zinc-blende aluminum arsenide in F-43m, Cu incorporated on the Al sublattice (Cu_Al), q = -2 by HSE06 (partly with r²SCAN force constants) + T-matrix (remark: not checked against measurements; the defect's scattering is probably a little low; a charged defect's resonance can depend on the cell's size) => ν_res, lowest resonant scattering frequency of phonons, sharp or broad, from phase shifts 2.2 THz
IrCl3 adsorbed on Ir(111) already carrying 7.8 CO adsorbates per square nanometre, cell cross-section 1.03 nm^2 by RPBE//rev-vdW-DF2 (remark: the same calculation in rev-vdW-DF2 missed its lab check on clean surfaces; the layer rearranges into a higher form than its reference, and a lower one may exist) => surface binding energy of the adsorbate, Eb (negative if bound) -0.78 eV
amorphous hydrogenated carbon (a-C:H) containing 36 at.% hydrogen (C96H54 model), reaction C=C + NH3 → C(NH2)-CH of one molecule with one C=C bond, typical C=C bond (1.32 Å) whose attacked C has 3 C neighbours and whose other C has 3 C neighbours angled at 116° and 126° to the bond by r²SCAN+rVV10 (remark: this method missed its lab check on reaction energies; the glass is a bond-switching model) => E(product) − E(empty glass) − E(free molecule) 1.29 eV
Ru2Al3 in I4/mmm, Os2Al3-type structure, in shear on (010) along [100], other stresses relaxed by r2SCAN (remark: past the first instability in r2SCAN) => true shear stress at a shear strain of 35% 20.6 GPa
Ru(0001), with a quarter layer of O in hcp hollows (2×2), surface Ru atom (bonded to O and 9 Ru, and to C of the adsorbate; 1.1 Å below the adsorbate-free surface's top heavy atom; one of 2 alike) beside intact adsorbed C2H2, coverage 0.99 per nm² by r²SCAN on r²SCAN+rVV10 geometries => Q_Bader of Ru (ground state) 0.34 e, Bader charge of Ru with the core hole (hole charge included) 0.00 e
Ga_Mo in free-standing monolayer 2H-MoTe2 by HSE06 (remark: the spin is unsure; such sites, shapes and spins missed their lab check) => total spin moment, charge state 0 3 Bohr magnetons
niobium diboride in P6/mmm, vacancy-mediated migration of Ni, substituting for Nb, as a complex with a vacant Nb site by HSE06 on r²SCAN geometries (remark: not checked against measurements; a hybrid on so coarse a k-mesh is unreliable in a metal; activation energies built on it missed their lab check) => in-plane migration barrier, (001) plane 4.85 eV, energy of the highest solute–vacancy exchange transition state above the lowest-energy solute–vacancy pair 4.85 eV
gas-phase dissociation HNsBu2 → CH3CH2CHNHCH(CH3)CH2CH3 + CH3, parent molecule: di-sec-butylamine by CCSD(T)//ωB97X-D3(BJ) (remark: not checked against measurements) => bond strength (BDE, 0 K) 3.44 eV
the aqueous cleavage of the Si-As bond of SiF3-AsH2 (a cluster model of arsenic-doped silicon) by HF, 3 further explicit waters, etchant at 1 mol/L, an alternative to the lowest path found, associative path by PBE0-D3(BJ)/SMD//B3LYP-D4 (remark: this method missed its lab check; a structure keeps a stray imaginary mode) => Δ‡G at 25 °C (greatest increase from the reactants or any preceding local minimum) 40.3 kJ mol⁻¹
SiI2N(C(CH3)(NCH3))(CH3)* → Me-amd* + SiI2* over NiSi(010), Ni/Si termination, axes b < a < c, Me-amd: N,N'-dimethylacetamidinate by rev-vdW-DF2 (remark: not checked against measurements) => energy of reaction with all species adsorbed separately -0.83 eV
amorphous InGaZnO4 with 6.9 OH per nm², band of the C-C stretch of CH3 bonded to C (mixed with the rock of CH3 bonded to C; antisymmetric N-C stretch of CH2 bonded to C and N; the higher in wavenumber of 2 such; one mode per cell) at the reacting site before the step O-SiH2(NEt2)* + H2O → O-SiH2(OH)* + HNEt2 (earlier: SiH2(NEt2)2 binds at O-H and loses NEt2 as HNEt2), 1.2 nm² cell by PBEsol (remark: such values missed their lab check in r2SCAN+rVV10; one small patch, and a learned potential made the glass) => harmonic vibrational wavenumber ν̃ 1053 cm⁻¹
In:CdS in the wurtzite (P6₃mc) structure at [In] = 2.8×10²⁰ cm⁻³, i.e. 1.39% of the Cd sites, periodically arranged neutral impurities, cell dimensions from r2SCAN+rVV10 for the undoped crystal, no spin-orbit interaction by LAK on r²SCAN geometries (remark: not checked against measurements) => penetration of the Fermi level into the conduction band 0.609 eV
elementary step RuO* → Ru* + O* on the (110) surface of RuAl with mixed Al/Ru termination by RPBE//rev-vdW-DF2 => transition-state energy relative to the adsorbed reactant 0.54 eV
ordered Hf0.5Zr0.5O2 in Pc, N incorporated on the O sublattice next to Sr incorporated on the Hf sublattice (N_O–Sr_Hf), polar orthorhombic phase, Hf and Zr in alternate (001) planes, charge +1, at a 3-fold site of O, C1 symmetry, local vibrational mode: the only one by PBEsol at r²SCAN's lattice (remark: its lab check passed, but had no case like this) => ω_harm 900 cm⁻¹
Ge(111), with one H on each top Ge atom, etch step (*Ge)GeF3 + HF(g) + NH3(g) → *GeH + GeF4(g) + NH3(g) (HF breaking the last Ge-Ge back bond, with NH3 as the proton's relay; once the site has reacted with 2 HF), 1.25 nm² cell by HSE06-D3(BJ)//r²SCAN+rVV10 (remark: r2SCAN+rVV10 missed its lab check on barriers; a higher saddle may lie on the way; a lower path may exist; the saddle covers only a later part of the step) => activation barrier relative to the adsorbed reactants 1.43 eV, saddle-point energy relative to the separated-reactant asymptote 0.37 eV
α-Ga2O3 in space group R-3c with F on 1.04% of its O sites, N(F) = 6.5×10²⁰ cm⁻³, neutral dopants arranged periodically, fixed undoped r2SCAN cell, without spin-orbit interaction by TASK on r²SCAN geometries (remark: the same calculation in HSE06 missed its lab check) => Fermi energy EF above the valence-band maximum (VBM) 5.351 eV, optical effective mass of the conduction electrons 0.387 m₀, bare plasma frequency ωp 1.52 eV
wurtzite GaN with Li on 12.5% of the cation sites and Hf on 25% of the cation sites, stress-free, one quasi-random Ga30Hf12Li6N48 cell, lowest unconstrained path found for polarization reversal in 48 formula units by r²SCAN+rVV10 (remark: not checked against measurements) => ferroelectric switching barrier 68.1 meV per formula unit
the reaction NH2NH* → NH2* + NH* on Ni(111) by rev-vdW-DF2 (remark: not checked against measurements) => energy of reaction with all species adsorbed separately -1.31 eV
first transition state in the aqueous cleavage of the Si-O bond of Si(OH)3-OB(OH)2 (a cluster model of borosilicate glass) by H2PO4⁻, 3 further explicit waters, etchant at 1 mol/L, associative path; at this point: Si-O forms by B3LYP-D4/C-PCM => internuclear distance of the scissile Si–O bond to the leaving group 1.689 Å, magnitude of the imaginary wavenumber 124 cm⁻¹, incipient Si–O bond length 2.231 Å, entering group–reaction centre–leaving group angle 175 deg
wurtzite GaN with Sr on 12.5% of the cation sites and Hf on 12.5% of the cation sites, stress-free, one quasi-random Ga36Sr6Hf6N48 cell, uniform polarization reversal through the layered hexagonal structure by r²SCAN+rVV10 => mean anion–cation relative displacement 1.249 Å, path-averaged effective charge of an anion -3.02 e
amorphous Ga-Zn oxide (Ga:Zn = 1:5), Zn atom (bonded to 4 O at 1.84 to 2.09 Å), defect-free, quenched sample 5 by r²SCAN with semicore states (remark: such values missed their lab check; a learned potential made the glass) => ⁶⁷Zn quadrupolar coupling constant C_Q -28.9 MHz
F⁻-induced Si–O bond scission in the SiO2 model cluster Si(OSiH3)F2-OSiH3 in water, extra explicit waters: 2, etchant: 1 M, mechanism: associative by DLPNO-CCSD(T)/CBS//B3LYP-D4 plus ωB97M-V/SMD solvation (remark: this method missed its lab check; in ωB97M-V/SMD it lies below a neighboring minimum, so is no barrier from that side) => free energy of the Si–O bond-breaking transition state TS4 relative to the isolated reactants at 25 °C 29.7 kJ mol⁻¹
Pca2₁ Hf0.5Zr0.5O2 with 3.12% Zn on cation sites, compensated by vacancies on 1.56% of O sites, Zr16Hf15ZnO63 SQS (one configuration), (111) film strained biaxially by -2%, collective polarization reversal, o-t-o path by r²SCAN+rVV10 (remark: the tetragonal structure is distorted) => mean anion–cation relative displacement 0.555 Å, path-averaged effective charge of an anion -1.97 e
clean Co(0001), F atom (in F5W; bonded to W) of the adsorbed product of the step WF6 → WF5* + F*, adsorbate coverage of 1.19 per nm² by RPBE ΔSCF on r²SCAN+rVV10 geometries (remark: not checked against measurements; the product may have lower forms) => BE(F 1s) + Φ(adsorbate-free surface) − BE(F 1s, F bonded to W in WF6 gas) -4.02 eV
titanium nitride in Fm-3m, adsorbed atomic Cu on the (100) surface, vicinal (501), unreconstructed, [010] step direction, terrace width 10.5 Å, Cu in the middle of the terrace (1 N + 3 Ti of the terrace), 8.4 Å of step per Cu by PBEsol (remark: converged only to about 0.04 eV) => ΔΦ relative to the clean surface 0.64 eV
rutile germania in P4_2/mnm, Ni incorporated on the Ge sublattice (Ni_Ge), total magnetization (μB): 0 for q = 0, 1 for q = -1 by DD-r²SCAN => mass-weighted displacement ΔQ between charge states 0 and -1 1.25 amu^½ Å, largest shift in atomic position between the relaxed 0 and -1 charge states 0.13 Å
otherwise clean (110)-oriented InP surface, reaction CH3* → CH2* + H* (decomposition of an adsorbed fragment; the group's H moves to a surface P atom that is three or more bonds from its site, and its C atom bonds to a surface In atom that is two bonds from its site) at two bonded surface atoms (In-CH3 and P-H), periodic surface cell, 1.47 nm² by r²SCAN+rVV10 (remark: not checked against measurements) => ΔE_rxn 1.97 eV, reaction energy to the product at the most stable site found 1.10 eV
Ga on B's site beside an adatom of H in free-standing monolayer h-BN by r²SCAN+rVV10 (remark: depends on the cell's size; not checked against measurements) => binding energy of the complex (energy cost of separating the pair) for neutral defects 1.93 eV
a-InZnO (In:Zn = 1:5), O atom (bonded to 4 Zn; 3.48 Å from the defect) at an O vacancy (charge 0; the missing O was bonded to 4 Zn; nearest metals Zn at 1.6 Å, Zn at 1.8 Å, Zn at 1.8 Å, Zn at 2.2 Å and Zn at 2.7 Å) by LAK on r²SCAN geometries (remark: such values missed their lab check; a learned potential made the glass; it may ionize in a larger cell) => NQCC C_Q for ¹⁷O 2.72 MHz
rock-salt magnesium oxide, B incorporated on the Mg sublattice next to the Mg vacancy (B_Mg–V_Mg), charge -1, Cs symmetry, local vibrational mode: the highest of 4 by PBEsol at r²SCAN's lattice (remark: its lab check passed, but had no case like this) => ω_harm 1239 cm⁻¹
hydroxylated (111) surface of bixbyite-type In2O3 with a bridging OH coverage of 3.4 nm⁻², Al atom (in AlCl2; bonded to 2 Cl, and to 2 O of the surface) of the adsorbed product of the step O-H* + AlCl3 → O-AlCl2* + HCl, adsorbate coverage of 0.56 per nm² by PBEsol ΔSCF on r²SCAN+rVV10 geometries (remark: its lab check passed, but had no case like this; its calibration, in a metal, may not carry over; the product may have lower forms) => BE(Al 2p3/2) relative to E_vac of the surface prior to adsorption (single-line experimental calibration) 78.54 eV
wurtzite Al0.67Sc0.33N with substitutional Si (4.17% of cations) and substitutional C (4.17% of anions), stress-free, single Al30Sc16Si2C2N46 special quasirandom structure, collective polarization reversal through the hexagonal-BN-like intermediate by r²SCAN+rVV10 => volume per cation site at the transition state 21.87 Å^3, transition-state c/a ratio 1.270, theoretical band gap (at the transition state) 1.4 eV